Simulation summary

Within r2SCAN meta-GGA, tetragonal Ca2Ni4AlSn3 (#115) is found to have a Re(ε) at 633 nm of -4.4 and an absorptive part ε2 of the complex permittivity for 633 nm light of 12.
Within r2SCAN meta-GGA, Sc2Pt2GaGe3 (Cm) is found to have a Re(ε) at 633 nm of 6.4 and an absorptive part ε2 of the complex permittivity for 633 nm light of 23.
hexagonal LiNdSn (#186) was studied in r2SCAN meta-GGA, where its Re(ε) at 633 nm equals 1.5 and its absorptive part ε2 of the complex permittivity for 633 nm light equals 19.
orthorhombic Sr2PdPtN2 (#47) was studied in r2SCAN meta-GGA, where its Re(ε) at 633 nm equals 1.3 and its absorptive part ε2 of the complex permittivity for 633 nm light equals 3.3.
Within r2SCAN meta-GGA, monoclinic ZrGa2Al3 (#15) is found to have a Re(ε) at 633 nm of 0.99 and an absorptive part ε2 of the complex permittivity for 633 nm light of 34.
Within r2SCAN meta-GGA, orthorhombic Sr2AgGeSi2 (#69) is found to have a Re(ε) at 633 nm of 14 and an absorptive part ε2 of the complex permittivity for 633 nm light of 13.
Within r2SCAN meta-GGA, orthorhombic Ca3Cu2Si3 (#63) is found to have a Re(ε) at 633 nm of 4.0 and an absorptive part ε2 of the complex permittivity for 633 nm light of 17.
tetragonal Zr12AgZn3 (#123) was studied in r2SCAN meta-GGA, where its Re(ε) at 633 nm equals -8.2 and its absorptive part ε2 of the complex permittivity for 633 nm light equals 26.
Within r2SCAN meta-GGA, Ru2NbIn (Fm-3m) is found to have a Re(ε) at 633 nm of 31 and an absorptive part ε2 of the complex permittivity for 633 nm light of 28.
Within r2SCAN meta-GGA, rhombohedral Ca2InN (#166) is found to have a Re(ε) at 633 nm of -3.8 and an absorptive part ε2 of the complex permittivity for 633 nm light of 3.9.
Within r2SCAN meta-GGA, Ag5SiS4 (Pmmn) is found to have a Re(ε) at 633 nm of 5.5 and an absorptive part ε2 of the complex permittivity for 633 nm light of 4.1.
Within r2SCAN meta-GGA, monoclinic W2CuP3 (#12) is found to have a Re(ε) at 633 nm of 4.6 and an absorptive part ε2 of the complex permittivity for 633 nm light of 19.
Within r2SCAN+rVV10, orthorhombic Cs2NaGeSb2 (#72) is found to have a Re(ε) at 633 nm of 9.8 and an absorptive part ε2 of the complex permittivity for 633 nm light of 6.5.
Within r2SCAN meta-GGA, cubic Fe6NiGaN2 (#225) is found to have a Re(ε) at 633 nm of 4.4 and an absorptive part ε2 of the complex permittivity for 633 nm light of 15.
tetragonal Ca2MgNi4As3 (#115) was studied in r2SCAN meta-GGA, where its Re(ε) at 633 nm equals -3.8 and its absorptive part ε2 of the complex permittivity for 633 nm light equals 12.
orthorhombic HfZr2Ir2In3 (#38) was studied in r2SCAN meta-GGA, where its Re(ε) at 633 nm equals 2.2 and its absorptive part ε2 of the complex permittivity for 633 nm light equals 27.
Within r2SCAN meta-GGA, tetragonal SrCuAg (#119) is found to have a Re(ε) at 633 nm of -8.7 and an absorptive part ε2 of the complex permittivity for 633 nm light of 14.
orthorhombic Sc2PtSe (#63) was studied in r2SCAN meta-GGA, where its Re(ε) at 633 nm equals 6.2 and its absorptive part ε2 of the complex permittivity for 633 nm light equals 9.4.
cubic Ca12Cu6Al (#204) was studied in r2SCAN meta-GGA, where its Re(ε) at 633 nm equals -8.5 and its absorptive part ε2 of the complex permittivity for 633 nm light equals 12.
Within r2SCAN meta-GGA, tetragonal Mg2Pd5Bi (#139) is found to have a Re(ε) at 633 nm of -8.3 and an absorptive part ε2 of the complex permittivity for 633 nm light of 21.
Within r2SCAN meta-GGA, monoclinic Ag2Zn4Al3 (#12) is found to have a Re(ε) at 633 nm of -29 and an absorptive part ε2 of the complex permittivity for 633 nm light of 33.
hexagonal BaMg6Sn4 (#187) was studied in r2SCAN meta-GGA, where its Re(ε) at 633 nm equals 16 and its absorptive part ε2 of the complex permittivity for 633 nm light equals 26.
Within r2SCAN+rVV10, mitrofanovite Pt3Te4 (#166) is found to have a Re(ε) at 633 nm of -7.6 and an absorptive part ε2 of the complex permittivity for 633 nm light of 28.
Within r2SCAN meta-GGA, monoclinic Ba2Ir2Si2B (#12) is found to have a Re(ε) at 633 nm of 5.1 and an absorptive part ε2 of the complex permittivity for 633 nm light of 11.